| Formula | Space group | System | Method | Result |
|---|---|---|---|---|
| Y3TiO6 | #189 | -1% biaxial strain in the (0001) plane | HSE03 | maximum spin magnetic moment on a single atom 0.740 μB |
| GaBNP | #187 | - | PBE+D3(BJ) | mass density 3.512 g/cm3; mean nearest-neighbour distance 1.848 angstrom; unit cell dimension a 3.202 angstrom; lattice parameter c 6.685 angstrom; average Ga-site bond length (3 nearest neighbors) 1.848 angstrom |
| wurtzite SiGe | #186 | +2.4% uniaxial strain along [11-20] | GFN1-xTB (tight binding) | energy relative to the unstrained structure 4.267 meV per atom; longitudinal stress in uniaxial tension (+) or compression (−) 2.414 GPa |
| HfTaO4 | #88 | - | DFT (PBE) | mass density 10.49 g/cm3; mean nearest-neighbour distance 2.009 angstrom; unit cell dimension a 5.091 angstrom; lattice parameter c 10.35 angstrom; shortest interatomic distance involving Ta 1.986 angstrom |